Calculated properties

Compound & Space group & Case & Functional & Result & measured \\
\hline
rhombohedral NaCrTc$_2$O$_6$ & R3, No. 146 & - & r²SCAN+U & density ρ 5.60 g/cm3 & - \\
Dy2O3 & P6322 & - & r²SCAN & density ρ 8.15 g/cm3; energy above the lowest-energy combination of other phases 422 meV/atom & Dy2O3 (Ia-3): density = 8.16 g/cm³ \\
rhombohedral CoMnIn$_2$O$_6$ & R3, No. 146 & - & r²SCAN+U & density ρ 6.59 g/cm3; energy above the lowest-energy combination of other phases 50 meV/atom & - \\
tetragonal CrF$_2$ & P4$_2$/mnm, No. 136 & - & r²SCAN & density ρ 3.60 g/cm3; energy above the lowest-energy combination of other phases 104 meV/atom; cohesive energy per atom 4.40 eV atom⁻¹ & CrF2 (P21/c): density = 3.79 g/cm³ (298 K), cohesive energy = 4.75 eV per atom (heats of formation) \\
monoclinic Co1 Na1 O6 Ti2 & Cm & no spin & r²SCAN+U & density ρ 3.64 g/cm3 & - \\
orthorhombic BaZnS$_2$ & Pnma, No. 62 & - & r²SCAN+rVV10 & density ρ 4.53 g/cm3; cohesive energy per atom 4.22 eV atom⁻¹ & - \\
NaMnCr3S6 & C2 & - & r²SCAN & density ρ 3.59 g/cm3; energy above the lowest-energy combination of other phases 43 meV/atom; cohesive energy per atom 4.08 eV atom⁻¹ & - \\
hexagonal Sc$_3$Zr$_2$Ga$_3$ & P6$_3$/mcm, No. 193 & - & r²SCAN & density ρ 5.22 g/cm3; energy above the lowest-energy combination of other phases 39 meV/atom; cohesive energy per atom 4.56 eV atom⁻¹; total density of states (TDOS) at E$_F$ 1.06 per eV per atom & - \\
tetragonal LaIrGa & P4/nmm, No. 129 & - & GGA-PBE & density ρ 9.74 g/cm3; cohesive energy per atom 5.44 eV atom⁻¹; total density of states (TDOS) at E$_F$ 0.77 per eV per atom & - \\
orthorhombic K$_2$SnP$_2$ & Ibam, No. 72 & - & GGA-PBE & density ρ 2.66 g/cm3; energy above the lowest-energy combination of other phases 30 meV/atom; cohesive energy per atom 2.75 eV atom⁻¹ & - \\
cubic OsSb$_2$ & Pa$\bar{3}$, No. 205 & - & GGA-PBE & density ρ 10.46 g/cm3; cohesive energy per atom 4.30 eV atom⁻¹; total density of states (TDOS) at E$_F$ 1.10 per eV per atom & OsSb2 (loellingite, Pnnm): density = 11.45 g/cm³ \\
Ca3HgTl & I4mm & - & r²SCAN & density ρ 5.71 g/cm3; energy above the lowest-energy combination of other phases 30 meV/atom; cohesive energy per atom 2.24 eV atom⁻¹; total density of states (TDOS) at E$_F$ 0.55 per eV per atom & - \\
tetragonal ordered Hf$_{0.5}$Ti$_{0.5}$O$_2$ & I$\bar{4}$m2, No. 119 & - & r²SCAN & density ρ 6.32 g/cm3; energy above the lowest-energy combination of other phases 46 meV/atom; cohesive energy per atom 7.25 eV atom⁻¹ & Hf0.5Ti0.5O2 (Pbcn): density = 7.21 g/cm³ \\
monoclinic Cs$_3$LaF$_6$ & P2$_1$/c, No. 14 & - & r²SCAN & density ρ 4.25 g/cm3; energy above the lowest-energy combination of other phases 24 meV/atom; cohesive energy per atom 4.64 eV atom⁻¹ & - \\
triclinic Cs$_2$Os$_2$O$_9$ & P1, No. 1 & no spin & r²SCAN & density ρ 5.17 g/cm3; cohesive energy per atom 4.66 eV atom⁻¹ & - \\
monoclinic Mn$_2$(NH$_3$)S$_2$ & P2$_1$/m, No. 11 & - & r²SCAN & density ρ 2.63 g/cm3; energy above the lowest-energy combination of other phases 13 meV/atom; cohesive energy per atom 3.74 eV atom⁻¹ & - \\
SbOCl5 & P-1 & - & r²SCAN+D4 & density ρ 2.95 g/cm3 & - \\
cubic Nb$_2$MoOs & Fm$\bar{3}$m, No. 225 & - & r²SCAN & density ρ 12.03 g/cm3; energy above the lowest-energy combination of other phases -82 meV/atom; cohesive energy per atom 6.97 eV atom⁻¹; total density of states (TDOS) at E$_F$ 0.327 per eV per atom & - \\
tetragonal SrEuSe$_4$ & P4/nbm, No. 125 & - & r²SCAN & density ρ 5.70 g/cm3; energy above the lowest-energy combination of other phases 29 meV/atom; cohesive energy per atom 3.91 eV atom⁻¹; total density of states (TDOS) at E$_F$ 0.05 per eV per atom & - \\
orthorhombic TiReB & Cmcm, No. 63 & - & GGA-PBE & density ρ 11.46 g/cm3; energy above the lowest-energy combination of other phases 9 meV/atom; cohesive energy per atom 7.16 eV atom⁻¹; total density of states (TDOS) at E$_F$ 0.32 per eV per atom & - \\
Ag2RuNbO6 & R-3 & - & r²SCAN & density ρ 7.22 g/cm3; energy above the lowest-energy combination of other phases 44 meV/atom; cohesive energy per atom 4.96 eV atom⁻¹; total density of states (TDOS) at E$_F$ 0.10 per eV per atom & - \\
monoclinic Ni$_2$SiP$_3$ & Pm, No. 6 & - & r²SCAN & density ρ 4.78 g/cm3; energy above the lowest-energy combination of other phases 63 meV/atom; cohesive energy per atom 4.38 eV atom⁻¹; total density of states (TDOS) at E$_F$ 0.18 per eV per atom & - \\
Na7Ge2SbO10 & C2/m & - & r²SCAN & density ρ 4.47 g/cm3; energy above the lowest-energy combination of other phases 76 meV/atom; cohesive energy per atom 4.14 eV atom⁻¹ & - \\
monoclinic Cd(OH)$_2$ & - & - & r²SCAN+D4 & density ρ 4.93 g/cm3; energy above the lowest-energy combination of other phases -28 meV/atom & density = 4.908 g/cm³ (γ, monoclinic Im, powder, X-ray density) \\
monoclinic Cu$_2$Mn$_3$O$_8$ & C2/m, No. 12 & - & r²SCAN+U & density ρ 5.33 g/cm3; energy above the lowest-energy combination of other phases 9 meV/atom & density = 5.23 g/cm³ (monoclinic, single crystal, directly measured density, not X-ray) \\
tetragonal ThTi$_2$N$_4$ & I$\bar{4}$2d, No. 122 & - & r²SCAN & density ρ 7.08 g/cm3; energy above the lowest-energy combination of other phases 115 meV/atom; cohesive energy per atom 6.56 eV atom⁻¹ & - \\
PaRu2Al & Fm-3m & - & r²SCAN & density ρ 11.13 g/cm3; cohesive energy per atom 6.23 eV atom⁻¹; total density of states (TDOS) at E$_F$ 0.49 per eV per atom & - \\
PtBe5 & F-43m & - & r²SCAN & density ρ 7.53 g/cm3; energy above the lowest-energy combination of other phases -144 meV/atom; cohesive energy per atom 4.60 eV atom⁻¹ & - \\
rhombohedral BaMg(CO$_3$)$_2$ & R$\bar{3}$c, No. 167 & - & r²SCAN & density ρ 3.83 g/cm3; energy above the lowest-energy combination of other phases 1 meV/atom; cohesive energy per atom 5.93 eV atom⁻¹ & BaMg(CO3)2 (norsethite, R32): density = 3.74 g/cm³ (single crystal, natural) \\
orthorhombic GdScVB$_6$ & Pmma, No. 51 & - & GGA-PBE & density ρ 5.80 g/cm3; energy above the lowest-energy combination of other phases 15 meV/atom; cohesive energy per atom 6.35 eV atom⁻¹; total density of states (TDOS) at E$_F$ 0.32 per eV per atom & - \\
tetragonal CsK$_2$CdI$_5$ & I4/mcm, No. 140 & - & r²SCAN+rVV10 & density ρ 4.23 g/cm3; energy above the lowest-energy combination of other phases 6 meV/atom; cohesive energy per atom 2.64 eV atom⁻¹ & - \\
rhombohedral RhAsSe$_3$ & R$\bar{3}$, No. 148 & - & rev-vdW-DF2 & density ρ 6.07 g/cm3; energy above the lowest-energy combination of other phases 198 meV/atom & - \\